crystal; system; method; remark; result
C adatom with one dangling bond and three Si back-bonds, positioned over a second-layer C, near the 4H-SiC/SiO2 interface on the polar faces; 0.5 Å into the amorphous SiO2 from interface 1, the Si face, (0001), of 4H-SiC against SiO2, total charge +1, reaction: among the atoms of C-H + H in a bond of the channel, a step that breaks C-H, Si-C and Si-H and forms C-Si and C-H; HSE06 + transition-state theory with a kT/h prefactor; "one path at one site in one model; a more direct path may be much lower; this method missed its lab check"; "order of magnitude, log10(k/s⁻¹), of the forward rate with zero-point vibrational energy correction at 125 °C 1.6; order of magnitude, log10(k/s⁻¹), of the forward rate with zero-point vibrational energy correction at 400 °C 6.4; log10 kr (s⁻¹, ZPE-corrected, T = 125 °C) -29.8; log10 kr (s⁻¹, ZPE-corrected, T = 400 °C) -12.1"
V_O near the HfO2/Ge(001) interface; 1.2 Å into the amorphous HfO2 from interface 1, the upper (001) face of Ge against HfO2, total charge +1, reaction: H in the O vacancy → the vacancy + H on a nearby anion; HISS + transition-state theory with a kT/h prefactor; "one path at one site in one model; not checked against measurements"; "order of magnitude, log10(k/s⁻¹), of the forward rate with zero-point vibrational energy correction at 125 °C 8.7; order of magnitude, log10(k/s⁻¹), of the forward rate with zero-point vibrational energy correction at 400 °C 10.7"
single oxygen vacancy near the interface between (100)-oriented orthorhombic Hf0.5Zr0.5O2 and the amorphous Al2O3 beneath it; 2.3 Å into the amorphous Al2O3 from interface 1, total charge 0, reaction: the O vacancy + H2 → 2 H on its cations; r²SCAN + transition-state theory with a kT/h prefactor; "one path at one site in one model; not checked against measurements"; "order of magnitude, log10(k/s⁻¹), of the forward rate with zero-point vibrational energy correction at 125 °C 3.3; order of magnitude, log10(k/s⁻¹), of the forward rate with zero-point vibrational energy correction at 400 °C 7.5; log10 kr (s⁻¹, ZPE-corrected, T = 125 °C) -13.1; log10 kr (s⁻¹, ZPE-corrected, T = 400 °C) -2.2"
SiO2 on strained Si0.75Ge0.25(001), lattice-matched in-plane to Si; Si dangling bond (backed by two Si and one Ge, a model of the Pb1 centre) near the interface, 1.0 Å into the Si0.75Ge0.25 from interface 1, total charge -1, reaction: Si-H → H in one of that atom's back bonds; HSE06 + transition-state theory with a kT/h prefactor; "one path at one site in one model; a carrier stays in the bands, so the reacting atoms have another charge; this method missed its lab check"; "order of magnitude, log10(k/s⁻¹), of the forward rate with zero-point vibrational energy correction at 125 °C -11.8; order of magnitude, log10(k/s⁻¹), of the forward rate with zero-point vibrational energy correction at 400 °C -1.5"
unsaturated Si bond (back bonds to two Si and one O) near SiO2/Si(001), model 3; 0.7 Å into the Si from interface 2, total charge 0, reaction: Si-H + H′2 → Si-H′ + HH′; r²SCAN+rVV10 + transition-state theory with a kT/h prefactor; "one path at one site in one model; the same calculation in HSE06 missed its lab check"; "order of magnitude, log10(k/s⁻¹), of the forward rate with zero-point vibrational energy correction at 125 °C -4.7; order of magnitude, log10(k/s⁻¹), of the forward rate with zero-point vibrational energy correction at 400 °C 2.7"
a regular Zr-O bond near the interface of orthorhombic Hf0.5Zr0.5O2(100) on amorphous SiO2; 0.6 Å into the orthorhombic Hf0.5Zr0.5O2 from interface 1, total charge 0, reaction: Zr-O + H2 → Zr-H + H-O; HISS + transition-state theory with a kT/h prefactor; "one path at one site in one model; not checked against measurements"; "order of magnitude, log10(k/s⁻¹), of the forward rate with zero-point vibrational energy correction at 125 °C -7.9; order of magnitude, log10(k/s⁻¹), of the forward rate with zero-point vibrational energy correction at 400 °C 0.8; log10 kr (s⁻¹, ZPE-corrected, T = 125 °C) 2.2; log10 kr (s⁻¹, ZPE-corrected, T = 400 °C) 6.8"
O vacancy defect near the interface of an amorphous SiO2 film with a β-Ga2O3(-201) substrate; 2.9 Å into the β-Ga2O3 from interface 1, total charge 0, reaction: the O vacancy + H2 → 2 H on its cations; HSE06 + transition-state theory with a kT/h prefactor; "one path at one site in one model; not checked against measurements"; "order of magnitude, log10(k/s⁻¹), of the forward rate with zero-point vibrational energy correction at 125 °C 7.6; order of magnitude, log10(k/s⁻¹), of the forward rate with zero-point vibrational energy correction at 400 °C 10.0; log10 kr (s⁻¹, ZPE-corrected, T = 125 °C) -5.4; log10 kr (s⁻¹, ZPE-corrected, T = 400 °C) 2.3"
SiO2/GaN(1-100) interface with a nearby oxygen vacancy; 0.7 Å into the amorphous SiO2 from interface 1, total charge 0, reaction: the O vacancy + H2 → 2 H on its cations; RPBE + transition-state theory with a kT/h prefactor; "one path at one site in one model; an end point may not be fully relaxed; more than one step, with one saddle converged; not checked against measurements"; "order of magnitude, log10(k/s⁻¹), of the forward rate with zero-point vibrational energy correction at 125 °C -7.5; order of magnitude, log10(k/s⁻¹), of the forward rate with zero-point vibrational energy correction at 400 °C 1.0"
regular Si-O bond near the interface of SiO2 on relaxed Si0.25Ge0.75(001); 2.1 Å into the amorphous SiO2 from interface 1, total charge 0, reaction: among the atoms of Si-O + H2, a step that breaks Si-O and H-H and forms Si-H and O-H; r²SCAN + transition-state theory with a kT/h prefactor; "one path at one site in one model; a more direct path may be much lower; not checked against measurements"; "order of magnitude, log10(k/s⁻¹), of the forward rate with zero-point vibrational energy correction at 125 °C -27.3; order of magnitude, log10(k/s⁻¹), of the forward rate with zero-point vibrational energy correction at 400 °C -10.6; log10 kr (s⁻¹, ZPE-corrected, T = 125 °C) -0.7; log10 kr (s⁻¹, ZPE-corrected, T = 400 °C) 5.1"
a Si dangling bond (backed by two Si and one O) near the interface of HfO2/SiO2 on Si(001) (model 2); 0.5 Å into the Si from interface 1, the upper (001) face of Si against SiO2, total charge 0, reaction: Si• + HCl → Si-Cl + H; r²SCAN + transition-state theory with a kT/h prefactor; "one path at one site in one model; not checked against measurements"; "order of magnitude, log10(k/s⁻¹), of the forward rate with zero-point vibrational energy correction at 125 °C 8.1; order of magnitude, log10(k/s⁻¹), of the forward rate with zero-point vibrational energy correction at 400 °C 10.3; log10 kr (s⁻¹, ZPE-corrected, T = 125 °C) 7.5; log10 kr (s⁻¹, ZPE-corrected, T = 400 °C) 10.0"
Ge dangling bond with three Ge back-bonds in the near-interface region of Ge(111) covered by GeO2; 1.0 Å into the Ge from interface 1, total charge 0, reaction: Ge• + H2 → Ge-H + H; LC-ωPBE + transition-state theory with a kT/h prefactor; "one path at one site in one model; the released atom ends up bonded, not free; may include a change elsewhere in the stack; the reactants have a lower arrangement; not checked against measurements"; "order of magnitude, log10(k/s⁻¹), of the forward rate with zero-point vibrational energy correction at 125 °C -3.1; order of magnitude, log10(k/s⁻¹), of the forward rate with zero-point vibrational energy correction at 400 °C 3.7"
Si dangling bond with two Si and one O back bonds near the Si(001)/HfO2 interface; 0.4 Å into the Si from interface 1, the upper (001) face of Si against HfO2, total charge 0, reaction: Si-H + H2O → Si-OH + H2; HISS + transition-state theory with a kT/h prefactor; "one path at one site in one model; the reactants have a lower arrangement; the start differs between HSE06 and r2SCAN; not checked against measurements"; "order of magnitude, log10(k/s⁻¹), of the forward rate with zero-point vibrational energy correction at 125 °C -6.4; order of magnitude, log10(k/s⁻¹), of the forward rate with zero-point vibrational energy correction at 400 °C 1.7"
an O vacancy near the interface of HfO2/SiO2 on Si0.5Ge0.5(001) strained to Si; 1.1 Å into the amorphous SiO2 from interface 1, the upper (001) face of Si0.5Ge0.5 against SiO2, total charge 0, reaction: Si-Si + H2O → Si-OH + H-Si; HISS + transition-state theory with a kT/h prefactor; "one path at one site in one model; may include a change elsewhere in the stack; not checked against measurements"; "order of magnitude, log10(k/s⁻¹), of the forward rate with zero-point vibrational energy correction at 125 °C 8.6; order of magnitude, log10(k/s⁻¹), of the forward rate with zero-point vibrational energy correction at 400 °C 10.6; log10 kr (s⁻¹, ZPE-corrected, T = 125 °C) -27.4; log10 kr (s⁻¹, ZPE-corrected, T = 400 °C) -10.7"
V_S near the interface of amorphous HfO2 deposited on monolayer MoS2; 1.5 Å into the monolayer MoS2 from interface 2, total charge 0, reaction: the S vacancy + H2 → 2 H on its cations; RPBE + transition-state theory with a kT/h prefactor; "one path at one site in one model; not checked against measurements"; "order of magnitude, log10(k/s⁻¹), of the forward rate with zero-point vibrational energy correction at 125 °C 6.3; order of magnitude, log10(k/s⁻¹), of the forward rate with zero-point vibrational energy correction at 400 °C 9.2; log10 kr (s⁻¹, ZPE-corrected, T = 125 °C) 2.9; log10 kr (s⁻¹, ZPE-corrected, T = 400 °C) 7.2"
Si dangling bond with two Si and one O back bonds near the Si(001)/Al2O3 interface; 0.6 Å into the Si from interface 2, the lower (001) face of Si against Al2O3, total charge 0, reaction: Si-H + H′2 → Si-H′ + HH′; RPBE + transition-state theory with a kT/h prefactor; "one path at one site in one model; the same calculation in HSE06 missed its lab check"; "order of magnitude, log10(k/s⁻¹), of the forward rate with zero-point vibrational energy correction at 125 °C -9.2; order of magnitude, log10(k/s⁻¹), of the forward rate with zero-point vibrational energy correction at 400 °C 0.1; log10 kr (s⁻¹, ZPE-corrected, T = 125 °C) -9.5; log10 kr (s⁻¹, ZPE-corrected, T = 400 °C) -0.1"
near-interface As dangling bond back-bonded to one Al, one Ga and one In in Al2O3/As-terminated In0.5Ga0.5As(001); 1.0 Å into the In0.5Ga0.5As from interface 2, the lower As-terminated (001) face of In0.5Ga0.5As against Al2O3, total charge 0, reaction: As-H + NH3 → As-NH2 + H2; r²SCAN+rVV10 + transition-state theory with a kT/h prefactor; "one path at one site in one model; not checked against measurements"; "order of magnitude, log10(k/s⁻¹), of the forward rate with zero-point vibrational energy correction at 125 °C -15.3; order of magnitude, log10(k/s⁻¹), of the forward rate with zero-point vibrational energy correction at 400 °C -3.5; log10 kr (s⁻¹, ZPE-corrected, T = 125 °C) 0.3; log10 kr (s⁻¹, ZPE-corrected, T = 400 °C) 5.7"
single oxygen vacancy near the interface between (100)-oriented orthorhombic HfO2 and the amorphous SiO2 beneath it; 1.8 Å into the orthorhombic HfO2 from interface 1, total charge +1, reaction: H in the O vacancy → the vacancy + H on a nearby anion; HISS + transition-state theory with a kT/h prefactor; "one path at one site in one model; not checked against measurements"; "order of magnitude, log10(k/s⁻¹), of the forward rate with zero-point vibrational energy correction at 125 °C -29.2; order of magnitude, log10(k/s⁻¹), of the forward rate with zero-point vibrational energy correction at 400 °C -11.8; log10 kr (s⁻¹, ZPE-corrected, T = 125 °C) 9.6; log10 kr (s⁻¹, ZPE-corrected, T = 400 °C) 11.2"
O-vacancy defect near the interface of an amorphous La2O3 film on amorphous HfO2; 1.2 Å into the amorphous La2O3 from interface 1, total charge +1, reaction: H in the O vacancy → the vacancy + H on a nearby anion; r²SCAN + transition-state theory with a kT/h prefactor; "one path at one site in one model; an end point may not be fully relaxed; may include a change elsewhere in the stack; not checked against measurements"; "order of magnitude, log10(k/s⁻¹), of the forward rate with zero-point vibrational energy correction at 125 °C -19.4; order of magnitude, log10(k/s⁻¹), of the forward rate with zero-point vibrational energy correction at 400 °C -6.0"
O-vacancy defect near the interface of an amorphous ZrO2 film on amorphous Al2O3; 5.2 Å into the amorphous Al2O3 from interface 1, total charge 0, reaction: the O vacancy + H2 → 2 H on its cations; HISS + transition-state theory with a kT/h prefactor; "one path at one site in one model; not checked against measurements"; "order of magnitude, log10(k/s⁻¹), of the forward rate with zero-point vibrational energy correction at 125 °C 6.5; order of magnitude, log10(k/s⁻¹), of the forward rate with zero-point vibrational energy correction at 400 °C 9.4; log10 kr (s⁻¹, ZPE-corrected, T = 125 °C) -16.3; log10 kr (s⁻¹, ZPE-corrected, T = 400 °C) -4.2"
oxygen vacancy near the interface between amorphous Al2O3 and ZnO(11-20); 3.8 Å into the ZnO from interface 1, total charge 0, reaction: the O vacancy + H2 → 2 H on its cations; HISS + transition-state theory with a kT/h prefactor; "one path at one site in one model; not checked against measurements"; "order of magnitude, log10(k/s⁻¹), of the forward rate with zero-point vibrational energy correction at 125 °C 10.0; order of magnitude, log10(k/s⁻¹), of the forward rate with zero-point vibrational energy correction at 400 °C 11.4; log10 kr (s⁻¹, ZPE-corrected, T = 125 °C) -10.3; log10 kr (s⁻¹, ZPE-corrected, T = 400 °C) -0.6"
V_O defect in the vicinity of the interface between HfO2/SiO2 and Si0.75Ge0.25(001) coherently strained to Si; 2.6 Å into the amorphous SiO2 from interface 1, the upper (001) face of Si0.75Ge0.25 against SiO2, total charge 0, reaction: among the atoms of Si-Si + HF, a step that breaks F-H and forms Hf-O, O-Hf, Si-H and Si-F; r²SCAN + transition-state theory with a kT/h prefactor; "one path at one site in one model; a more direct path may be much lower; the reactants have a lower arrangement; not checked against measurements"; "order of magnitude, log10(k/s⁻¹), of the forward rate with zero-point vibrational energy correction at 125 °C 6.0; order of magnitude, log10(k/s⁻¹), of the forward rate with zero-point vibrational energy correction at 400 °C 9.0"
an O vacancy near the interface of SiO2 on Si0.5Ge0.5(001) strained to Si; 2.0 Å into the amorphous SiO2 from interface 1, total charge 0, reaction: Si-Si + H2 → Si-H + H-Si; HSE06 + transition-state theory with a kT/h prefactor; "one path at one site in one model; may include a change elsewhere in the stack; not checked against measurements"; "order of magnitude, log10(k/s⁻¹), of the forward rate with zero-point vibrational energy correction at 125 °C -10.1; order of magnitude, log10(k/s⁻¹), of the forward rate with zero-point vibrational energy correction at 400 °C -0.5; log10 kr (s⁻¹, ZPE-corrected, T = 125 °C) -16.9; log10 kr (s⁻¹, ZPE-corrected, T = 400 °C) -4.5"